Calculated properties

According to DFT (r2SCAN), Zr3Ru2Pd [P4/mmm] has an imaginary part of the interband dielectric function at 0.5 eV of 58, an imaginary part of the interband dielectric function at 0.75 eV of 56, an imaginary part of the interband dielectric function at 1 eV of 41, an imaginary part of the interband dielectric function at 1.25 eV of 27, an imaginary part of the interband dielectric function at 1.5 eV of 25 and an imaginary part of the interband dielectric function at 2 eV of 18.

According to DFT (r2SCAN), Y4Rh2Pd [I-42d] has a ⟨q_Bader⟩(Y) of 1.56 e, a ⟨q_Bader⟩(Rh) of -2.18 e and a ⟨q_Bader⟩(Pd) of -1.87 e.

According to hybrid DFT (HSE06), Rb6CuSi2O8 [P-1] has a calculated minimum direct band gap of 3.77 eV.

At the r2SCAN+rVV10 level, Cs2NaAlBi2 [Ibam] shows a Bi 6p-band center vs. VBM (occupied states) of -1.28 eV.

At the r2SCAN shifted to the HSE06 gap level, CuGaSeS [I2_12_12_1] shows a refractive index in the long-wavelength limit of 2.71, a high-frequency dielectric constant ε_∞ of 7.33, a real part of the complex refractive index at 589 nm of 3.03, a long-wavelength birefringence of 0.015, an optical birefringence at 589 nm of 0.056 and a direct-transition absorption onset at α = 1 × 10⁴ cm⁻¹ of 1.83 eV.

According to DFT (r2SCAN), TiTaSbO6 [P-31c] has an in-plane (ab) hole effective mass of 0.46 m_e and a hole effective mass along the c axis of 0.58 m_e.

According to r2SCAN+rVV10, Rb3Fe2Se4 [Pnma] has an electron effective mass along b of 5.1 m_e, an electron effective mass along the a axis of 9.8 m_e and an electron effective mass along the c axis of 12 m_e.

According to r2SCAN+rVV10, TmAgP2Se6 [P-31c] has a mean atoms-in-molecules (AIM) basin volume for Ag of 20.2 Å³, a mean atoms-in-molecules (AIM) basin volume for Tm of 15.2 Å³, a mean atoms-in-molecules (AIM) basin volume for P of 14.8 Å³ and a mean atoms-in-molecules (AIM) basin volume for Se of 30.9 Å³.

At the r2SCAN shifted to the HSE06 gap level, Nd2Te4O11 [C2/c] (remark: 4f levels left out) shows a direct-transition absorption onset at α = 1 × 10⁴ cm⁻¹ of 4.83 eV, a calculated absorption edge offset above E_g of 0.18 eV, a direct-transition absorption onset at α = 10 × 10⁴ cm⁻¹ of 4.96 eV, an α at 589 nm (direct transitions only) of 0.00 per μm and a photovoltaic efficiency limit of a 0.5 μm film from direct optical transitions of 0.0 %.

At the r2SCAN+rVV10 level, AcOAt [P4/nmm] shows an in-plane (ab) hole effective mass of 0.69 m_e and a hole effective mass along the c axis of 1.9 m_e.

At the DFT (r2SCAN) level, Sc5Ti [Cmmm] shows a L* of 73, an a* of -2, a CIE 1976 b* coordinate of 0.00 and a chroma in the CIE L*a*b* colour space of 2.

According to DFT (r2SCAN), BaCu3 [P63/mmc] has a N_5d(E_F) of Ba in states/(eV·Ba atom) of 0.80 and a N_3d(E_F) of Cu in states/(eV·Cu atom) of 0.11.

At the DFT (r2SCAN) level, Y(SeO3)Br [Pnma] shows a formation enthalpy of -2.12 eV per atom.

At the DFT (r2SCAN) level, Na2PaTaN4 [P2/m] shows a mean atoms-in-molecules (AIM) basin volume for Na of 8.5 Å³, a mean atoms-in-molecules (AIM) basin volume for Pa of 16.4 Å³, a mean atoms-in-molecules (AIM) basin volume for Ta of 10.6 Å³ and a mean atoms-in-molecules (AIM) basin volume for N of 16.3 Å³.

According to DFT (r2SCAN), tin-119 Mössbauer spectra of Ba2Mg4SnGe3 [P-4m2] has an isomer shift (IS) at the Sn site relative to CaSnO3 or SnO2 of 2.17 mm/s, a Sn Mössbauer ΔE_Q of 2.26 mm/s, a Sn-site V_zz of -27.3 ×10²¹ V/m² and a tin electric field gradient (EFG) asymmetry parameter of 0.00.

At the DFT (r2SCAN) level, Zr2NbIn [P4/mmm] shows a L* of 76, an a* of 0.00, a CIE 1976 b* coordinate of -5 and a chroma in the CIE L*a*b* colour space of 5.

According to hybrid DFT (HSE06), Cs3Fe2F9 [P6_3/mmc] has a highest Fe on-site moment magnitude within atom-centered spheres of 4.02 μB and a highest F on-site moment magnitude within atom-centered spheres of 0.13 μB.

At the DFT (r2SCAN) level, Pd9Cu2Te [P4/mmm] shows an occupation n_5p per Te atom of 3.8 and a band center ε_5p − E_F of occupied Te states of -5.48 eV.

According to r2SCAN shifted to the HSE06 gap, Ca2C3 [Fdd2] has a calculated absorption edge offset above E_g of 0.12 eV, a direct-transition absorption onset at α = 10 × 10⁴ cm⁻¹ of 2.19 eV and a photovoltaic efficiency limit of a 0.5 μm film from direct optical transitions of 23.0 %.

According to DFT (r2SCAN), Sc4Ga3Ge [Pmm2] has a minimum Ga–Ga interatomic distance of 2.53 Å, a d_NN(Ga–Ge) of 2.55 Å, a d_NN(Sc–Ge) of 2.82 Å and a d_NN(Sc–Ga) of 2.83 Å.

According to DFT (r2SCAN), Cu3Au4Al2 [C2/m] has an occupation n_3d per Cu atom of 9.8, a band center ε_3d − E_F of occupied Cu states of -2.95 eV, an occupation n_5d per Au atom of 9.7, a band center ε_5d − E_F of occupied Au states of -5.40 eV, an occupation n_3p per Al atom of 2.6 and a band center ε_3p − E_F of occupied Al states of -4.66 eV.

According to r2SCAN+rVV10, Y8GeAs3Te3 [R-3m] has an occupation n_4d per Y atom of 2.0, an occupation n_4s per Ge atom of 1.4, a band center ε_4s − E_F of occupied Ge states of -8.35 eV, an occupation n_4p per Ge atom of 3.3, a band center ε_4p − E_F of occupied Ge states of -1.87 eV and an occupation n_4s per As atom of 1.5.

At the r2SCAN+rVV10 level, BiSc5Te4 [Immm] shows an imaginary part of the interband dielectric function at 3 eV of 7.1 and an imaginary part of the interband dielectric function at 5 eV of 9.0.

According to DFT (r2SCAN), WCrRh6 [P-6m2] has a calculated band gap including spin-orbit coupling of 0.00 eV.